Cs2PbCdBr3Cl3 (Cmmm) / GGA-PBEsol (remark: doubtful: it includes the strain energy of another functional's geometry) / E_form -1.45 eV/atom
Li2ZrMoO6 (R3) / revTPSS (remark: doubtful: it includes the strain energy of another functional's geometry) / E_form -2.42 eV/atom
ordered IrIn1.25Ga0.75 (P-43m) / r²SCAN / average DOS within approximately ±0.4 eV of the Fermi level 0.456 states/eV per atom
NaSi2N3 (Cmc2_1), (110)-oriented surface, 4.8 Å film / HSE06@PBE / conduction band minimum below the vacuum level 1.18 eV